DFT results

r²SCAN with half a core hole run on amorphous InGaZnO_x (In/Ga/Zn molar ratio 2/1/1), O atom (of those within 4 Å) whose 1s level changes most at an O vacancy (charge +2) (remark: such values missed their lab check; a learned potential made the glass; some sites aren't minima in HSE06; some sites include a lasting rearrangement of the glass) finished: onset of the O K-edge absorption (where the cross-section reaches 0.25 Mb, with 1 eV broadening, calibrated to ZnO's measured peak, mean over 34 sites) = 531.60 eV, onset of the O K-edge absorption (where the cross-section reaches 0.25 Mb, with 1 eV broadening, calibrated to ZnO's measured peak, lowest of 34 sites) = 530.27 eV, onset of the O K-edge absorption (where the cross-section reaches 0.25 Mb, with 1 eV broadening, calibrated to ZnO's measured peak, highest of 34 sites) = 532.92 eV, scatter (1σ) of the onset of the O K-edge absorption (over 34 sites) = 0.53 eV, onset of the O K-edge absorption (where the cross-section reaches 0.25 Mb, with 1 eV broadening, calibrated to ZnO's measured peak, mean over the 4 sites where it's bonded to 2 In and 1 Ga) = 531.67 eV, onset of the O K-edge absorption (where the cross-section reaches 0.25 Mb, with 1 eV broadening, calibrated to ZnO's measured peak, mean over the 4 sites where it's bonded to 2 In, 1 Ga and 1 Zn) = 531.78 eV
r²SCAN with half a core hole run on amorphous In2O3, O atom (neighbours In at 2.08 Å (which has 5 O), In at 2.17 Å (6 O), In at 2.20 Å (6 O), In at 2.58 Å (6 O)), quenched structure 5, no defects, broadening of 1 eV, energy axis shifted so the ZnO peak matches experiment (remark: such values missed their lab check; a learned potential made the glass) finished: onset of the O K-edge absorption (where the cross-section reaches 0.25 Mb) = 531.29 eV, centroid of the O K-edge absorption (over 528 to 548 eV) = 537.90 eV, peak energy of the O K-edge absorption (1st of 2 peaks) = 533.7 eV, peak energy of the O K-edge absorption (2nd of 2 peaks) = 537.7 eV
r²SCAN with a full core hole run on indium gallium oxide (amorphous, 1 In per 2 Ga), O atom (neighbours Ga at 1.86 Å (which has 4 O), Ga at 1.89 Å (4 O), In at 2.17 Å (6 O)), quenched structure 7, no defects, broadening of 1 eV, energy axis shifted so the ZnO peak matches experiment (remark: such values missed their lab check; a learned potential made the glass) finished: onset of the O K-edge absorption (where the cross-section reaches 0.25 Mb) = 532.64 eV, centroid of the O K-edge absorption (over 528 to 548 eV) = 538.61 eV, peak energy of the O K-edge absorption (1st of 3 peaks) = 534.3 eV, peak energy of the O K-edge absorption (2nd of 3 peaks) = 537.2 eV, peak energy of the O K-edge absorption (3rd of 3 peaks) = 538.7 eV
r²SCAN with half a core hole run on amorphous In-Ga-Zn oxide (In:Ga:Zn = 1:4:1), O atom (of a hydroxyl; neighbours Ga at 1.91 Å (which has 4 O), Zn at 2.19 Å (4 O), In at 2.37 Å (6 O); H at 0.989 Å; 0.99 Å from the defect) at interstitial H (charge +1; as a hydroxyl; nearest metals Ga at 2.3 Å, Zn at 2.3 Å, Ga at 2.4 Å, Ga at 2.5 Å and In at 2.8 Å), 1 eV broadening, energy scale calibrated to ZnO's measured peak (remark: such values missed their lab check; a learned potential made the glass) finished: onset of the O K-edge absorption (where the cross-section reaches 0.25 Mb) = 533.99 eV, centroid of the O K-edge absorption (over 528 to 548 eV) = 540.27 eV, peak energy of the O K-edge absorption (1st of 2 peaks) = 537.2 eV, peak energy of the O K-edge absorption (2nd of 2 peaks) = 539.9 eV
r²SCAN with a full core hole run on gallium zinc oxide (amorphous, 5 Ga per 1 Zn), O atom (neighbours Ga at 1.79 Å (which has 4 O), Ga at 1.88 Å (4 O), Ga at 1.91 Å (5 O)), quenched structure 2, no defects, broadening of 1 eV, energy axis shifted so the ZnO peak matches experiment (remark: such values missed their lab check; a learned potential made the glass) finished: onset of the O K-edge absorption (where the cross-section reaches 0.25 Mb) = 533.33 eV, centroid of the O K-edge absorption (over 528 to 548 eV) = 538.88 eV, peak energy of the O K-edge absorption (the only peak) = 534.9 eV
r²SCAN with a full core hole run on gallium zinc oxide (amorphous, 2 Ga per 1 Zn), O atom (neighbours Ga at 1.80 Å (which has 4 O), Ga at 1.90 Å (6 O), Zn at 1.99 Å (4 O)), quenched structure 2, no defects, broadening of 1 eV, energy axis shifted so the ZnO peak matches experiment (remark: such values missed their lab check; a learned potential made the glass) finished: onset of the O K-edge absorption (where the cross-section reaches 0.25 Mb) = 532.49 eV, centroid of the O K-edge absorption (over 528 to 548 eV) = 538.59 eV, peak energy of the O K-edge absorption (1st of 2 peaks) = 534.9 eV, peak energy of the O K-edge absorption (2nd of 2 peaks) = 538.9 eV
r²SCAN with a full core hole run on indium gallium oxide (amorphous, 3 In per 1 Ga), O atom (of a hydroxyl; neighbours In at 2.24 Å (which has 6 O), In at 2.40 Å (6 O), In at 2.47 Å (6 O); H at 0.977 Å; 0.98 Å from the defect) at interstitial H (charge +1; as a hydroxyl; nearest metals In at 2.4 Å, In at 2.6 Å, In at 2.6 Å, In at 2.8 Å and In at 2.9 Å), spectrum broadened by 1 eV, photon energies calibrated using the experimental ZnO peak (remark: such values missed their lab check; a learned potential made the glass) finished: onset of the O K-edge absorption (where the cross-section reaches 0.25 Mb) = 532.79 eV, centroid of the O K-edge absorption (over 528 to 548 eV) = 538.93 eV, peak energy of the O K-edge absorption (1st of 4 peaks) = 534.2 eV, peak energy of the O K-edge absorption (2nd of 4 peaks) = 537.5 eV, peak energy of the O K-edge absorption (3rd of 4 peaks) = 540.3 eV, peak energy of the O K-edge absorption (4th of 4 peaks) = 544.1 eV
LAK with a full core hole on r²SCAN geometries run on amorphous InGaZnO_x (In/Ga/Zn molar ratio 2/3/1), O atom (of a hydroxyl; neighbours Ga at 2.02 Å (which has 5 O), Ga at 2.06 Å (5 O), Zn at 2.06 Å (5 O); H at 0.985 Å; 0.98 Å from the defect) at interstitial H (charge +1; as a hydroxyl; nearest metals Ga at 2.6 Å, Zn at 2.6 Å, Ga at 2.6 Å, Ga at 2.9 Å and Ga at 3.3 Å), spectrum broadened by 1 eV, photon energies calibrated using the experimental ZnO peak (remark: such values missed their lab check; a learned potential made the glass) finished: onset of the O K-edge absorption (where the cross-section reaches 0.25 Mb) = 534.11 eV, centroid of the O K-edge absorption (over 528 to 548 eV) = 539.90 eV, peak energy of the O K-edge absorption (1st of 3 peaks) = 536.2 eV, peak energy of the O K-edge absorption (2nd of 3 peaks) = 537.9 eV, peak energy of the O K-edge absorption (3rd of 3 peaks) = 543.0 eV
LAK with a full core hole on r²SCAN geometries run on amorphous In-Zn oxide (In:Zn = 5:1), O atom (neighbours In at 2.12 Å (which has 5 O), In at 2.18 Å (5 O), In at 2.18 Å (6 O), In at 2.24 Å (6 O)), defect-free, quenched sample 5, 1 eV broadening, energy scale calibrated to ZnO's measured peak (remark: such values missed their lab check; a learned potential made the glass) finished: onset of the O K-edge absorption (where the cross-section reaches 0.25 Mb) = 531.45 eV, centroid of the O K-edge absorption (over 528 to 548 eV) = 538.44 eV, peak energy of the O K-edge absorption (1st of 2 peaks) = 533.3 eV, peak energy of the O K-edge absorption (2nd of 2 peaks) = 540.4 eV
r²SCAN with half a core hole run on amorphous In-Ga-Zn oxide (In:Ga:Zn = 4:1:1), O atom (neighbours Ga at 1.86 Å (which has 4 O), Zn at 1.96 Å (4 O), In at 2.07 Å (5 O)), defect-free, quenched sample 7, 1 eV broadening, energy scale calibrated to ZnO's measured peak (remark: such values missed their lab check; a learned potential made the glass) finished: onset of the O K-edge absorption (where the cross-section reaches 0.25 Mb) = 531.81 eV, centroid of the O K-edge absorption (over 528 to 548 eV) = 538.96 eV, peak energy of the O K-edge absorption (1st of 2 peaks) = 537.6 eV, peak energy of the O K-edge absorption (2nd of 2 peaks) = 544.5 eV
r²SCAN with a full core hole run on indium zinc oxide (amorphous, 2 In per 1 Zn), O atom (of a hydroxyl; neighbours In at 2.11 Å (which has 5 O), In at 2.28 Å (6 O); H at 0.994 Å; 0.99 Å from the defect) at interstitial H (charge +1; as a hydroxyl; nearest metals Zn at 2.5 Å, In at 2.6 Å, In at 2.6 Å, Zn at 2.7 Å and In at 2.8 Å), spectrum broadened by 1 eV, photon energies calibrated using the experimental ZnO peak (remark: such values missed their lab check; a learned potential made the glass) finished: onset of the O K-edge absorption (where the cross-section reaches 0.25 Mb) = 532.57 eV, centroid of the O K-edge absorption (over 528 to 548 eV) = 539.20 eV, peak energy of the O K-edge absorption (1st of 2 peaks) = 534.8 eV, peak energy of the O K-edge absorption (2nd of 2 peaks) = 539.1 eV
r²SCAN with half a core hole run on amorphous InGaZnO4 (cooled at 3 K/ps), O atom (neighbours Ga at 1.86 Å (which has 4 O), Ga at 1.86 Å (5 O), Zn at 1.93 Å (4 O)), defect-free, quenched sample 6, 1 eV broadening, energy scale calibrated to ZnO's measured peak (remark: such values missed their lab check; a learned potential made the glass) finished: onset of the O K-edge absorption (where the cross-section reaches 0.25 Mb) = 532.67 eV, centroid of the O K-edge absorption (over 528 to 548 eV) = 539.38 eV, peak energy of the O K-edge absorption (1st of 3 peaks) = 536.1 eV, peak energy of the O K-edge absorption (2nd of 3 peaks) = 537.9 eV, peak energy of the O K-edge absorption (3rd of 3 peaks) = 542.3 eV
LAK with a full core hole on r²SCAN geometries run on amorphous Ga2O3, O atom (neighbours Ga at 1.84 Å (which has 5 O), Ga at 1.93 Å (5 O), Ga at 1.94 Å (5 O)), quenched structure 5, no defects, broadening of 1 eV, energy axis shifted so the ZnO peak matches experiment (remark: such values missed their lab check; a learned potential made the glass) finished: onset of the O K-edge absorption (where the cross-section reaches 0.25 Mb) = 532.29 eV, centroid of the O K-edge absorption (over 528 to 548 eV) = 539.35 eV, peak energy of the O K-edge absorption (1st of 4 peaks) = 534.0 eV, peak energy of the O K-edge absorption (2nd of 4 peaks) = 536.5 eV, peak energy of the O K-edge absorption (3rd of 4 peaks) = 539.8 eV, peak energy of the O K-edge absorption (4th of 4 peaks) = 542.7 eV
LAK with a full core hole on r²SCAN geometries run on amorphous InGaZnO_x (In/Ga/Zn molar ratio 3/2/1), O atom (neighbours In at 2.16 Å (which has 5 O), In at 2.17 Å (6 O), In at 2.28 Å (4 O), In at 2.59 Å (5 O); 3.4 Å from the defect) at an O vacancy (charge 0; the missing O was bonded to 2 In and 2 Ga; nearest metals In at 2.1 Å, In at 2.1 Å, Ga at 2.1 Å, Ga at 2.4 Å and In at 3.5 Å), spectrum broadened by 1 eV, photon energies calibrated using the experimental ZnO peak (remark: such values missed their lab check; a learned potential made the glass) finished: onset of the O K-edge absorption (where the cross-section reaches 0.25 Mb) = 530.18 eV, centroid of the O K-edge absorption (over 528 to 548 eV) = 537.80 eV, peak energy of the O K-edge absorption (1st of 3 peaks) = 533.1 eV, peak energy of the O K-edge absorption (2nd of 3 peaks) = 537.1 eV, peak energy of the O K-edge absorption (3rd of 3 peaks) = 543.5 eV
r²SCAN with a full core hole run on indium zinc oxide (amorphous, 1 In per 5 Zn), O atom (neighbours Zn at 1.97 Å (which has 4 O), Zn at 1.98 Å (4 O), Zn at 2.09 Å (4 O), In at 2.10 Å (6 O)), quenched structure 6, no defects, broadening of 1 eV, energy axis shifted so the ZnO peak matches experiment (remark: such values missed their lab check; a learned potential made the glass) finished: onset of the O K-edge absorption (where the cross-section reaches 0.25 Mb) = 532.13 eV, centroid of the O K-edge absorption (over 528 to 548 eV) = 538.67 eV, peak energy of the O K-edge absorption (1st of 4 peaks) = 533.7 eV, peak energy of the O K-edge absorption (2nd of 4 peaks) = 537.9 eV, peak energy of the O K-edge absorption (3rd of 4 peaks) = 543.5 eV, peak energy of the O K-edge absorption (4th of 4 peaks) = 547.2 eV
LAK with a full core hole on r²SCAN geometries run on indium zinc oxide (amorphous, 1 In per 1 Zn), O atom (neighbours Zn at 1.94 Å (which has 4 O), In at 2.13 Å (5 O), In at 2.24 Å (5 O), In at 2.24 Å (6 O)), quenched structure 6, no defects, broadening of 1 eV, energy axis shifted so the ZnO peak matches experiment (remark: such values missed their lab check; a learned potential made the glass) finished: onset of the O K-edge absorption (where the cross-section reaches 0.25 Mb) = 531.57 eV, centroid of the O K-edge absorption (over 528 to 548 eV) = 538.22 eV, peak energy of the O K-edge absorption (1st of 4 peaks) = 533.5 eV, peak energy of the O K-edge absorption (2nd of 4 peaks) = 538.1 eV, peak energy of the O K-edge absorption (3rd of 4 peaks) = 540.6 eV, peak energy of the O K-edge absorption (4th of 4 peaks) = 545.5 eV
LAK with a full core hole on r²SCAN geometries run on indium gallium oxide (amorphous, 1 In per 5 Ga), O atom (neighbours Ga at 1.85 Å (which has 5 O), Ga at 1.88 Å (5 O), Ga at 1.94 Å (4 O); 2.62 Å from the defect) at an O vacancy (charge 0; the missing O was bonded to 3 Ga; nearest metals Ga at 1.5 Å, Ga at 1.6 Å, Ga at 2.1 Å, Ga at 3.3 Å and Ga at 3.4 Å), spectrum broadened by 1 eV, photon energies calibrated using the experimental ZnO peak (remark: such values missed their lab check; a learned potential made the glass) finished: onset of the O K-edge absorption (where the cross-section reaches 0.25 Mb) = 532.20 eV, centroid of the O K-edge absorption (over 528 to 548 eV) = 539.06 eV, peak energy of the O K-edge absorption (1st of 5 peaks) = 533.9 eV, peak energy of the O K-edge absorption (2nd of 5 peaks) = 535.7 eV, peak energy of the O K-edge absorption (3rd of 5 peaks) = 538.2 eV, peak energy of the O K-edge absorption (4th of 5 peaks) = 541.4 eV
r²SCAN with half a core hole run on amorphous InGaZnO_x (In/Ga/Zn molar ratio 1/1/2), O atom (neighbours Ga at 1.85 Å (which has 4 O), Ga at 1.87 Å (4 O), Zn at 1.90 Å (4 O)), quenched structure 7, no defects, broadening of 1 eV, energy axis shifted so the ZnO peak matches experiment (remark: such values missed their lab check; a learned potential made the glass) finished: onset of the O K-edge absorption (where the cross-section reaches 0.25 Mb) = 532.82 eV, centroid of the O K-edge absorption (over 528 to 548 eV) = 539.01 eV, peak energy of the O K-edge absorption (1st of 3 peaks) = 537.2 eV, peak energy of the O K-edge absorption (2nd of 3 peaks) = 542.0 eV, peak energy of the O K-edge absorption (3rd of 3 peaks) = 545.5 eV
LAK with a full core hole on r²SCAN geometries run on amorphous In-Zn oxide (In:Zn = 1:2), O atom (neighbours Zn at 1.92 Å (which has 4 O), Zn at 1.95 Å (4 O), Zn at 1.96 Å (4 O), Zn at 2.01 Å (4 O)), defect-free, quenched sample 2, 1 eV broadening, energy scale calibrated to ZnO's measured peak (remark: such values missed their lab check; a learned potential made the glass) finished: onset of the O K-edge absorption (where the cross-section reaches 0.25 Mb) = 532.12 eV, centroid of the O K-edge absorption (over 528 to 548 eV) = 538.68 eV, peak energy of the O K-edge absorption (1st of 4 peaks) = 534.4 eV, peak energy of the O K-edge absorption (2nd of 4 peaks) = 537.4 eV, peak energy of the O K-edge absorption (3rd of 4 peaks) = 542.3 eV, peak energy of the O K-edge absorption (4th of 4 peaks) = 546.5 eV
r²SCAN with half a core hole run on indium gallium oxide (amorphous, 1 In per 1 Ga), hydroxyl's O at interstitial H (charge +1) (remark: such values missed their lab check; a learned potential made the glass; some sites include a lasting rearrangement of the glass) finished: onset of the O K-edge absorption (where the cross-section reaches 0.25 Mb, with 1 eV broadening, calibrated to ZnO's measured peak, mean over the 5 sites where it's bonded to 3 In) = 533.27 eV, onset of the O K-edge absorption (where the cross-section reaches 0.25 Mb, with 1 eV broadening, calibrated to ZnO's measured peak, mean over the 9 sites where it's bonded to 1 In and 1 Ga) = 533.20 eV, centroid of the O K-edge absorption (over 528 to 548 eV, with 1 eV broadening, calibrated to ZnO's measured peak, mean over 32 sites) = 540.21 eV, centroid of the O K-edge absorption (over 528 to 548 eV, with 1 eV broadening, calibrated to ZnO's measured peak, lowest of 32 sites) = 539.33 eV, centroid of the O K-edge absorption (over 528 to 548 eV, with 1 eV broadening, calibrated to ZnO's measured peak, highest of 32 sites) = 540.73 eV, scatter (1σ) of the centroid of the O K-edge absorption (over 32 sites) = 0.32 eV
LAK with a full core hole on r²SCAN geometries run on amorphous InGaZnO_x (In/Ga/Zn molar ratio 10/1/1), O atom (neighbours In at 2.07 Å (which has 5 O), In at 2.08 Å (5 O), In at 2.17 Å (6 O); 2.62 Å from the defect) at an O vacancy (charge 0; the missing O was bonded to 3 In and 1 Zn; nearest metals In at 2.1 Å, In at 2.1 Å, Zn at 2.6 Å, In at 2.9 Å and Zn at 3.7 Å), spectrum broadened by 1 eV, photon energies calibrated using the experimental ZnO peak (remark: such values missed their lab check; a learned potential made the glass) finished: onset of the O K-edge absorption (where the cross-section reaches 0.25 Mb) = 531.04 eV, centroid of the O K-edge absorption (over 528 to 548 eV) = 538.16 eV, peak energy of the O K-edge absorption (1st of 3 peaks) = 532.9 eV, peak energy of the O K-edge absorption (2nd of 3 peaks) = 538.3 eV, peak energy of the O K-edge absorption (3rd of 3 peaks) = 546.7 eV
r²SCAN with half a core hole run on gallium zinc oxide (amorphous, 1 Ga per 5 Zn), O atom (neighbours Ga at 1.78 Å (which has 4 O), Ga at 1.83 Å (4 O), Zn at 2.00 Å (4 O)), quenched structure 1, no defects, broadening of 1 eV, energy axis shifted so the ZnO peak matches experiment (remark: such values missed their lab check; a learned potential made the glass) finished: onset of the O K-edge absorption (where the cross-section reaches 0.25 Mb) = 532.53 eV, centroid of the O K-edge absorption (over 528 to 548 eV) = 539.40 eV, peak energy of the O K-edge absorption (1st of 3 peaks) = 537.4 eV, peak energy of the O K-edge absorption (2nd of 3 peaks) = 540.9 eV, peak energy of the O K-edge absorption (3rd of 3 peaks) = 547.3 eV
r²SCAN with a full core hole run on amorphous In-Ga-Zn oxide (In:Ga:Zn = 1:3:6), O atom (neighbours Ga at 1.80 Å (which has 4 O), Zn at 1.91 Å (4 O), Zn at 1.92 Å (5 O); 3.78 Å from the defect) at an O vacancy (charge 0; the missing O was bonded to 2 Ga and 1 Zn; nearest metals Ga at 1.0 Å, Ga at 2.0 Å, Zn at 2.4 Å, Zn at 3.1 Å and Zn at 3.6 Å), 1 eV broadening, energy scale calibrated to ZnO's measured peak (remark: such values missed their lab check; a learned potential made the glass) finished: onset of the O K-edge absorption (where the cross-section reaches 0.25 Mb) = 532.51 eV, centroid of the O K-edge absorption (over 528 to 548 eV) = 538.47 eV, peak energy of the O K-edge absorption (1st of 2 peaks) = 536.0 eV, peak energy of the O K-edge absorption (2nd of 2 peaks) = 545.8 eV
r²SCAN with a full core hole run on gallium zinc oxide (amorphous, 1 Ga per 2 Zn), O atom (neighbours Ga at 1.86 Å (which has 4 O), Ga at 1.87 Å (4 O), Zn at 1.96 Å (4 O)), quenched structure 5, no defects, broadening of 1 eV, energy axis shifted so the ZnO peak matches experiment (remark: such values missed their lab check; a learned potential made the glass) finished: onset of the O K-edge absorption (where the cross-section reaches 0.25 Mb) = 532.55 eV, centroid of the O K-edge absorption (over 528 to 548 eV) = 538.77 eV, peak energy of the O K-edge absorption (1st of 2 peaks) = 534.1 eV, peak energy of the O K-edge absorption (2nd of 2 peaks) = 538.4 eV